compound  space group  system  functional  remark  result
ZrTiS2  Pmma  -  r²SCAN  -  density of states within about 0.2 eV of the Fermi energy 0.488 states/eV per atom
Ni3Si  Pm-3m  +2% biaxial strain in the (110) plane, other dimensions held  MS2  -  density of states within about 0.2 eV of the Fermi energy 0.584 states/eV per atom; average Fermi velocity 1.628 10⁵ m/s; total energy per atom referenced to zero strain 14.62 meV/atom; mean in-plane stress σ∥ (positive = tensile) 10.54 GPa
Sr2Au3AlSi4  P-4m2, #115  -  r²SCAN  -  density of states within about 0.2 eV of the Fermi energy 0.256 states/eV per atom
Ag4Au5Zn  P2/m  +0.5% uniaxial strain along [100]  HSE06  -  density of states within about 0.2 eV of the Fermi energy 0.247 states/eV per atom; total energy per atom referenced to zero strain 0.970 meV/atom; uniaxial stress (tension positive) 0.288 GPa
ZrHf4Co  P4/mmm, #123  -  PBEsol  -  density of states within about 0.2 eV of the Fermi energy 1.052 states/eV per atom
ordered Ba0.5Ca0.5Ta0.5Nb0.5O3  F-43m, #216  uniaxially strained by +1% along [001]  r²SCAN  -  density of states within about 0.2 eV of the Fermi energy 0.266 states/eV per atom; total energy per atom referenced to zero strain 1.302 meV/atom; uniaxial stress (tension positive) 3.061 GPa
ordered AgPdSb0.5As0.5  P4mm, #99  with the lattice vectors of Rh2Pd2SbAs  BLYP  -  density of states within about 0.2 eV of the Fermi energy 0.373 states/eV per atom
PtCo2CuAl4  R-3m, #166  with the lattice vectors of NiCo2CuAl4  r²SCAN  -  density of states within about 0.2 eV of the Fermi energy 0.256 states/eV per atom
TaRu  Cmcm, #63  -  HSE06  -  density of states within about 0.2 eV of the Fermi energy 0.476 states/eV per atom; average Fermi velocity 4.823 10⁵ m/s
Al4NAs3  Amm2, #38  under 8 GPa  TPSS  -  density of states within about 0.2 eV of the Fermi energy 0.112 states/eV per atom
Pd5AuP  P4/mmm, #123  -  PBEsol  -  density of states within about 0.2 eV of the Fermi energy 0.487 states/eV per atom; isotropic shear modulus μ (Hill approximation) 56.79 GPa; E_Hill 155.2 GPa; single-crystal elastic constant C11 253.2 GPa; single-crystal elastic constant C12 184.1 GPa; single-crystal elastic constant C13 149.2 GPa
CoNiSn  P-62m, #189  -  TASK  -  density of states within about 0.2 eV of the Fermi energy 0.915 states/eV per atom
Ir3Al3Si  R-3m, #166  -  HISS  -  density of states within about 0.2 eV of the Fermi energy 0.318 states/eV per atom; isotropic shear modulus μ (Hill approximation) 96.62 GPa; E_Hill 254.2 GPa; single-crystal elastic constant C11 384.9 GPa; single-crystal elastic constant C12 180.6 GPa; single-crystal elastic constant C13 140.4 GPa
Zr2WAl2  P4/mbm  -  HSE12s  -  density of states within about 0.2 eV of the Fermi energy 0.473 states/eV per atom
Ti4RuRh  P4/mmm, #123  with the lattice vectors of Zr4RuRh  WC  -  density of states within about 0.2 eV of the Fermi energy 1.186 states/eV per atom
Hf3Ti3Ge2Si  P-62m, #189  -  HSE06  -  density of states within about 0.2 eV of the Fermi energy 0.334 states/eV per atom
Pt3CoGe4  Pm, #6  -  PBEsol  -  density of states within about 0.2 eV of the Fermi energy 0.327 states/eV per atom; isotropic shear modulus μ (Hill approximation) 69.34 GPa; E_Hill 183.4 GPa; VRH Poisson's ratio 0.322; longitudinal wave velocity of the polycrystalline aggregate 4.558 km s⁻¹; isotropic aggregate VS 2.334 km s⁻¹
Mo2Ga2C  P6_3/mmc, #194  uniaxially strained by -0.8% along [0001]  optPBE-vdW  -  density of states within about 0.2 eV of the Fermi energy 0.445 states/eV per atom; total energy per atom referenced to zero strain 0.738 meV/atom; uniaxial stress (tension positive) -2.201 GPa
BaLuCuFeO5  P4mm, #99  -  PBEsol  not the ground state  density of states within about 0.2 eV of the Fermi energy 0.257 states/eV per atom; spin polarization near EF -13.87 %; maximum spin magnetic moment on a single atom 3.407 Bohr magnetons
Ag5Pd3  P2/m  on the lattice of Ag5Cu3  r²SCAN  -  density of states within about 0.2 eV of the Fermi energy 0.326 states/eV per atom
Mg4Rh2PtAu  R-3m, #166  -  MS0  -  density of states within about 0.2 eV of the Fermi energy 0.146 states/eV per atom
Co3Pt2Ni  P3m1  -  HSE06  -  density of states within about 0.2 eV of the Fermi energy 0.316 states/eV per atom; spin polarization near EF -15.21 %; maximum spin magnetic moment on a single atom 2.294 Bohr magnetons
HfSTe  Aem2, #39  under +4.5% shear between [001] and [010]  r2SCAN+D3(BJ)  -  density of states within about 0.2 eV of the Fermi energy 0.151 states/eV per atom; total energy per atom referenced to zero strain 7.354 meV/atom; shearing stress (τ) 1.923 GPa
Y2AuMg  Fm-3m  +1% biaxial strain in the (111) plane  SCAN  -  density of states within about 0.2 eV of the Fermi energy 0.693 states/eV per atom; average Fermi velocity 4.135 10⁵ m/s